Within RPBE on r2SCAN geometries, W on Ta's site in amorphous TaN (mean over sites) (remark: not checked against measurements; a learned potential made the glass; some hops don't start from their lowest state; some hops differ from the host atom's; sites were chosen for an easy hop of the host's atom) is found to have a binding energy of the solute–V_Ta pair at neighbouring sites (positive = bound) of -0.22 eV and a ΔE_a vs Ta self-diffusion, vacancy hop (barrier difference − binding) of 0.07 eV.